CuAl2B6 in C2/m (-1.2% biaxial strain in the (001) plane) was studied in GGA-PBEsol, where its average volume per atom equals 8 Å3/atom.

GdBa in No. 221 was studied in SevenNet-0 (machine-learned potential), where its average volume per atom equals 46 Å3/atom.

Within r²SCAN+D3(BJ)-ATM, ordered YGaAl₀.₅In₀.₅N₃ in No. 1 (P1 atomic arrangement with 57% mixed pairs) is found to have an average volume per atom of 14 Å3/atom.

Nb₄RbO₅F in No. 123 was studied in GGA-PBEsol, where its average volume per atom equals 13 Å3/atom.